Simulation summary

| Crystal | Symmetry | Case | Functional | Remark | Result |
|---|---|---|---|---|---|
| diamond cubic Si | Fd-3m | Zn on Si's site next to interstitial C, charge -1, spin 1/2, about C2v symmetry, nucleus: Si with 4 Si at 2.37 to 2.46 Å, 3.84 Å from the atom with the most spin, mean of 2 alike | HSE06 | a lower, rearranged state exists | spin-up minus spin-down electron count in the atom's Voronoi cell 0.002 electrons; integrated s spin density inside the atomic PAW sphere -0.001 electrons; Np↑ − Np↓ in the atom's PAW sphere -0.001 electrons |
| a-InGaO (In:Ga = 1:1) | - | O atom (neighbours Ga at 1.86 Å (which has 4 O), Ga at 1.90 Å (4 O), Ga at 1.92 Å (4 O); 2.61 Å from the defect) at an O vacancy (charge 0; the missing O was bonded to 2 In and 1 Ga; nearest metals In at 1.6 Å, In at 1.8 Å, Ga at 2.2 Å, Ga at 3.6 Å and Ga at 3.7 Å) | r²SCAN | such values missed their lab check; a learned potential made the glass | ¹⁷O quadrupolar coupling constant C_Q 5.49 MHz; electric-field-gradient (EFG) asymmetry η 0.18 |